{"formula": "amorphous Hf2Si2O5N2 network", "case": "reaction Si-O + NH3 → Si-NH2 + H-O of one molecule with one Si-O bond, at one 1.61 Å bond picked for a low transition state, with the attacked Si bonded to 3 O and 1 N, and the leaving O to 1 Si and 1 Hf at an angle of 166° to the bond", "xc": "r2SCAN+rVV10", "remark": "a learned potential made the glass", "calculated E_LUMO − E_HOMO at Γ for the starting cell without the molecule [eV]": 3.14, "calculated zone-center band gap of the supercell with the intact molecule next to the reaction site [eV]": 3.19}
{"formula": "amorphous Al2SiO5", "case": "reaction Al-O + HBr → Al-Br + H-O of one molecule with one Al-O bond, at one 1.75 Å bond picked as typical, with the attacked Al bonded to 4 O, and the leaving O to 3 Al at angles of 93° and 146° to the bond", "xc": "r2SCAN+rVV10", "remark": "a learned potential made the glass", "calculated E_LUMO − E_HOMO at Γ for the starting cell without the molecule [eV]": 4.53}
{"formula": "amorphous GeSe network", "case": "reaction Ge-Se + HCl → Ge-Cl + H-Se of one molecule with one Ge-Se bond, at one 2.55 Å bond picked for a low transition state, with the attacked Ge bonded to 2 Se, and the leaving Se to 2 Ge at an angle of 107° to the bond", "xc": "PBE0-D3(BJ) on r2SCAN+rVV10 geometries", "remark": "a learned potential made the glass", "calculated E_LUMO − E_HOMO at Γ for the starting cell without the molecule [eV]": 1.92, "calculated zone-center band gap of the supercell with the intact molecule next to the reaction site [eV]": 1.85}
{"formula": "amorphous InGaZnO4 network", "case": "reaction Ga-O + NH3 → Ga-NH2 + H-O of one molecule with one Ga-O bond, at one 1.85 Å bond picked for a low product, with the attacked Ga bonded to 5 O, and the leaving O to 1 Ga and 2 In at angles of 97° and 150° to the bond", "xc": "r2SCAN+rVV10", "remark": "a learned potential made the glass", "calculated E_LUMO − E_HOMO at Γ for the starting cell without the molecule [eV]": 1.43, "calculated zone-center band gap of the supercell with the intact molecule next to the reaction site [eV]": 1.47}
{"formula": "amorphous Sc2O3 network", "case": "reaction Sc-O + HF → Sc-F + H-O of one molecule with one Sc-O bond, at one 2.18 Å bond picked for a low transition state, with the attacked Sc bonded to 7 O, and the leaving O to 4 Sc at angles of 98°, 104° and 143° to the bond", "xc": "PBE0-D3(BJ) on r2SCAN+rVV10 geometries", "remark": "a learned potential made the glass", "calculated E_LUMO − E_HOMO at Γ for the starting cell without the molecule [eV]": 5.94}
{"formula": "porous organosilicate glass (SiCOH) with a CH3:Si ratio of 2:3 (Si27C18O45H54 model)", "case": "reaction Si-CH3 + HBr → Si-Br + CH4 of one molecule with one Si-CH3 bond, at one 1.84 Å bond picked for a low product, with the attacked Si bonded to 3 O and 1 C, and the leaving C to 3 H and 1 Si at angles of 110°, 111° and 111° to the bond", "xc": "PBE0-D3(BJ) on r2SCAN+rVV10 geometries", "remark": "the glass is a bond-switching model", "calculated E_LUMO − E_HOMO at Γ for the starting cell without the molecule [eV]": 7.77, "calculated zone-center band gap of the supercell with the intact molecule next to the reaction site [eV]": 7.63, "calculated zone-center band gap of the transition-state supercell [eV]": 4.63, "calculated supercell band gap at Γ in the product state [eV]": 7.43}
{"formula": "a-BN (sp²)", "case": "reaction B-N + HBr → B-Br + H-N of one molecule with one B-N bond, at one 1.46 Å bond picked as typical, with the attacked B bonded to 3 N, and the leaving N to 3 B at angles of 121° and 129° to the bond", "xc": "PBE0-D3(BJ) on r2SCAN+rVV10 geometries", "remark": "the glass is a bond-switching model", "calculated E_LUMO − E_HOMO at Γ for the starting cell without the molecule [eV]": 4.21}
{"formula": "amorphous LaAlO3 network", "case": "reaction Al-O + H2 → Al-H + H-O of one molecule with one Al-O bond, at one 1.78 Å bond picked as typical, with the attacked Al bonded to 4 O, and the leaving O to 2 Al and 1 La at angles of 114° and 122° to the bond", "xc": "PBE0-D3(BJ) on r2SCAN+rVV10 geometries", "remark": "a learned potential made the glass", "calculated E_LUMO − E_HOMO at Γ for the starting cell without the molecule [eV]": 5.87, "calculated zone-center band gap of the supercell with the intact molecule next to the reaction site [eV]": 5.91, "calculated zone-center band gap of the transition-state supercell [eV]": 5.89, "calculated supercell band gap at Γ in the product state [eV]": 5.86}
{"formula": "hydrogenated amorphous silicon carbonitride (a-SiCN:H, 21 at.% H, Si46N32C26H28 cell)", "case": "reaction Si-H + H2 → Si-H + H2 of one molecule with one Si-H bond, at one 1.49 Å bond picked for a low transition state, with the attacked Si bonded to 1 H, 1 N and 2 C, and the leaving H to 1 Si", "xc": "PBE0-D3(BJ) on r2SCAN+rVV10 geometries", "remark": "the glass is a bond-switching model; this glass's gap and easiest reactions may be those of defects", "calculated E_LUMO − E_HOMO at Γ for the starting cell without the molecule [eV]": 3.17, "calculated zone-center band gap of the supercell with the intact molecule next to the reaction site [eV]": 3.16, "calculated zone-center band gap of the transition-state supercell [eV]": 2.79, "calculated supercell band gap at Γ in the product state [eV]": 3.16}
{"formula": "densified SiO2 glass", "case": "reaction Si-O + HCl → Si-Cl + H-O of one molecule with one Si-O bond, at one 1.65 Å bond picked for a low product, with the attacked Si bonded to 4 O, and the leaving O to 2 Si at an angle of 123° to the bond", "xc": "PBE0-D3(BJ) on r2SCAN+rVV10 geometries", "remark": "the glass is a bond-switching model", "calculated E_LUMO − E_HOMO at Γ for the starting cell without the molecule [eV]": 8.34, "calculated zone-center band gap of the supercell with the intact molecule next to the reaction site [eV]": 7.62, "calculated zone-center band gap of the transition-state supercell [eV]": 7.90, "calculated supercell band gap at Γ in the product state [eV]": 8.00}
{"formula": "amorphous hydrogenated silicon carbide (a-SiC:H) containing 42 at.% hydrogen (Si40C44H60 model)", "case": "reaction Si-Si + H2S → Si-SH + H-Si of one molecule with one Si-Si bond, at one 2.31 Å bond picked as typical, with the attacked Si bonded to 1 H, 2 C and 1 Si, and the leaving Si to 2 C and 2 Si at angles of 103°, 113° and 114° to the bond", "xc": "PBE0-D3(BJ) on r2SCAN+rVV10 geometries", "remark": "the glass is a bond-switching model", "calculated E_LUMO − E_HOMO at Γ for the starting cell without the molecule [eV]": 4.35, "calculated zone-center band gap of the supercell with the intact molecule next to the reaction site [eV]": 4.33, "calculated zone-center band gap of the transition-state supercell [eV]": 3.65, "calculated supercell band gap at Γ in the product state [eV]": 4.36}